r2SCAN+rVV10 gives U₂ScK₃Se₆ (space group C2/m) a mean Bader basin volume (K) of 21.3 Å³, a mean Bader basin volume (Sc) of 11.5 Å³, a mean Bader basin volume (U) of 22.6 Å³ and a mean Bader basin volume (Se) of 37.6 Å³.
r2SCAN meta-GGA gives CdCs₂F₄ (space group I4/mmm) a mean Bader basin volume (Cs) of 34.9 Å³, a mean Bader basin volume (Cd) of 13.8 Å³ and a mean Bader basin volume (F) of 15.8 Å³.